First-principles data

crystal & symmetry & case & measured & theory & remark & result \\
\hline
As1 C1 Cr4 Mn2 & P-3m1 & - & - & AM05 & - & calculated band gap 0.0 eV \\
Ag1 Au5 Hf4 Pd2 & I4mm & I4mm chemical order, 40% hetero-pairs & - & vdW-DF & doubtful: it includes the strain energy of another functional's geometry & formation energy -0.5 eV/atom \\
O8 V2 W1 & P1 & Cm chemical order, 20% hetero-pairs & - & r2SCAN & - & calculated band gap 1.5 eV \\
Hf3 Pt4 & I4/mmm & - & - & r2SCAN & - & volume 18 Å³/atom \\
Co1 Cu1 Se4 Sn1 & Imma & - & - & PBEsol & - & volume 20 Å³/atom \\
Cl6 Cs1 In1 Pb1 & P312 & +1.5% (0001) biaxial strain, out-of-plane dimension fixed & - & HSE06 & - & mean distance to the nearest neighbour 2.704 Å; shortest distance from Cl to its first shell of neighbours 2.545 Å; longest distance from Cl to its first shell of neighbours 2.545 Å \\
epsilon-TiO & - & +1.5% (0001) biaxial strain, out-of-plane dimension fixed & - & PET-OMat-S (machine-learned potential) & - & energy relative to the unstrained cell 7.897 meV/atom; mean in-plane stress, positive in tension 7.477 GPa \\
Mg2Pt4B & Cmmm & - & - & PET-OMAD-S (machine-learned potential) & - & volume 15 Å³/atom \\
PtAlIn & P4/nmm & - & - & r2SCAN & - & lattice constant a 4.316 Å; lattice constant c 6.261 Å; density 9.594 g/cm³; mean distance to the nearest neighbour 2.629 Å \\
Co4 Hf1 Sc3 & Pmmm & under biaxial strain of +0.75% in the (001) plane & - & PBEsol & - & magnetic moment 0.2 μB/atom \\
Cu2CdGeS2Te2 & Fmm2 & +0.75% uniaxial strain along [001] & - & SOGGA & - & volume 23 Å³/atom \\
S5 Sn1 Te1 V2 & P3m1 & under biaxial strain of +1% in the (0001) plane & - & HSE06+D3(BJ) & - & magnetic moment 0.2 μB/atom \\
Lu3 Mg1 Rh3 Zn2 & Amm2 & in the MgY3Rh3Zn2 lattice & - & r2SCAN & - & mean distance to the nearest neighbour 2.723 Å; mean distance from the Lu site to its 11 nearest neighbours 3.073 Å \\
Ca1 Pb2 Te3 & P-3m1 & - & - & PET-OMAD-S (machine-learned potential) & - & volume 33 Å³/atom \\
Ag3 C6 K2 Na1 & C2/m & - & - & mBJ & - & calculated band gap 2.9 eV \\
ZrTeSe & P1 & P1 order with 54% unlike pairs & - & r2SCAN & doubtful: it includes the strain energy of another functional's geometry & energy relative to the Cm order 23.16 meV/atom \\
TaCl3Br & C2/m & - & - & SevenNet-0+D3(BJ) (machine-learned potential) & - & volume 26 Å³/atom \\
Al2 Co1 Ru1 & P4/mmm & - & - & PBEsol & - & volume 12 Å³/atom \\
Bi1 Cs1 Na1 Tl1 & R3m & - & - & r2SCAN & - & volume 41 Å³/atom \\
Ag2 B1 Ga1 Se4 & Aem2 & - & - & WC & doubtful: it includes the strain energy of another functional's geometry & energy relative to the I-4 order 35.35 meV/atom \\
Ag3 Cu2 La6 Zn1 & I4mm & - & - & SevenNet-l3i5 (machine-learned potential) & - & lowest optical phonon at the zone centre (negative if imaginary) 37.27 cm⁻¹ \\
Ir1 Mg3 O6 & R-3 & - & - & r2SCAN & - & refractive index at 589 nm 1.653; refractive index at 193 nm 2.062 \\
Au8 Mg3 & C2/m & - & - & AM05 & - & volume 17 Å³/atom \\
CrRh3 & Pm-3m & - & - & PBEsol+DMFT & - & largest lasting moment of a d shell in the paramagnet 1.977 μB; largest instantaneous moment of a d shell 2.826 μB; mass enhancement of the quasiparticles 2.876 \\
Ag3 Na1 S2 Se2 Zr1 & Cmm2 & - & - & PET-MAD-S 1.6+D3(BJ) (machine-learned potential) & - & formation energy -0.8 eV/atom \\
Ga2 In1 Pt8 Ti2 Zn3 & I4/mmm & - & - & PET-OMat-S (machine-learned potential) & - & bulk modulus 169 GPa \\
As2 Bi4 S3 & P-3m1 & - & - & SevenNet-l3i5+D3(BJ) (machine-learned potential) & - & shear modulus (Hill average) 21.73 GPa; Young's modulus (Hill average) 56.24 GPa; elastic constant C11 86.15 GPa; elastic constant C12 32.93 GPa; elastic constant C13 35.03 GPa; elastic constant C33 48.19 GPa \\
Cd2Zn2Se3Te & C2 & +0.5% biaxial strain in the (001) plane & - & mBEEF & - & calculated band gap 1.4 eV \\
Bi1 Br6 Cs1 Sn1 & P-31c & - & - & r2SCAN & - & hole mass (harmonic mean over directions) 6.375 m_e; energy relative to the P312 order -0.127 meV/atom \\
Cd1 Hf1 Pd2 & Fm-3m & - & - & HSE06 & - & lowest optical phonon at the zone centre (negative if imaginary) 103.9 cm⁻¹ \\
Ca1 O1 & - & under biaxial strain of -1.2% in the (110) plane & unstrained Ca1 O1 (phase not stated): electron mass = 0.5 m_e (700 K, Hall mobility) & HLE17 & doubtful & electron effective mass 0.67 m_e \\
Y2Au5P2 & P4/mmm & - & - & TM & - & density of states within about 0.2 eV of the Fermi level 0.450 states/eV per atom \\